Calculated properties

When the (S_O + S_O) complex in baddeleyite-type hafnia (most stable configuration of each charge state) is calculated with r²SCAN (remark: not checked against measurements), the P_min (q = 0), lowest principal value of the elastic dipole tensor Pij (P > 0 for expansion) is -2.2 eV, the P2 (q = 0), elastic dipole tensor eigenvalue with P1 ≤ P2 ≤ P3 (positive for expansion) is 20.6 eV and the elastic dipole tensor, max. principal value (q = 0, > 0 for expansion) is 32.6 eV.